Simulation summary

Task: estimate the PW6B95-D3(BJ)//ωB97X-D3(BJ) result for the exchange reaction Mo(CH<sub>3</sub>)<sub>3</sub>F<sub>3</sub>(g) + Al(CH<sub>3</sub>)<sub>3</sub>(g) → Mo(CH<sub>3</sub>)<sub>4</sub>F<sub>2</sub>(g) + Al(CH<sub>3</sub>)<sub>2</sub>F(g) (remark: not checked against measurements).
Answer: enthalpy of the singlet transition state for step 2 of 2 relative to the separated reactants at 298 K -90.4 kJ mol⁻¹

Q: What does ωB97M-V//ωB97X-D3(BJ) give for the gas-phase oxidative addition IrCp + CH4 → IrH(CH3)Cp (remark: this method missed its lab check on activation energies; DFT didn't confirm the whole path; strong spin-orbit coupling is left out)?
A: The enthalpy of the transition state at 298 K relative to the separated reactants for step 2 of 2 on the triplet pathway is -65.9 kJ mol⁻¹.

Task: estimate the PW6B95-D3(BJ)//ωB97X-D3(BJ) result for the gas-phase ligand exchange Pt(acac)2 + SiCl4 → Pt(acac)Cl + SiCl3OC(CH3)(CHC(CH3)(O)) (acac: acetylacetonate) (remark: not checked against measurements).
Answer: enthalpy of the singlet transition state for step 2 of 2 relative to the separated reactants at 298 K 68.3 kJ mol⁻¹

Q: What does PBE0-D3(BJ)//ωB97X-D3(BJ) give for the gas-phase ligand exchange Ir(acac)3 + BH3 → IrH(acac)2 + BH2OC(CH3)(CHC(CH3)(O)) (acac: acetylacetonate) (remark: not checked against measurements)?
A: The enthalpy of the singlet transition state for step 1 of 2 relative to the separated reactants at 298 K is 14.9 kJ mol⁻¹.

Q: What does PBE0-D3(BJ)//ωB97X-D3(BJ) give for the exchange reaction PtF<sub>6</sub>(g) + BCl<sub>3</sub>(g) → PtClF<sub>5</sub>(g) + BCl<sub>2</sub>F(g) (remark: not checked against measurements; strong spin-orbit coupling is left out)?
A: The enthalpy of the transition state at 298 K relative to the separated reactants for step 1 of 2 on the triplet pathway is -63.3 kJ mol⁻¹.

Task: estimate the r2SCAN-D4//ωB97X-D3(BJ) result for the gas-phase ligand exchange Rh(EtCp)(CO)2 + AlH3 → RhH(CO)2 + AlH2(EtCp) (remark: not checked against measurements).
Answer: enthalpy of the singlet transition state for step 2 of 2 relative to the separated reactants at 298 K -48.5 kJ mol⁻¹

Q: What does ωB97M-V//ωB97X-D3(BJ) give for the gas-phase oxidative addition Ru(chd)(CO)2 + PH3 → RuH(PH2)(chd)(CO)2 (chd: 1,3-cyclohexadiene) (remark: this method missed its lab check on activation energies)?
A: The enthalpy of the singlet transition state for step 2 of 2 relative to the separated reactants at 298 K is -57.1 kJ mol⁻¹.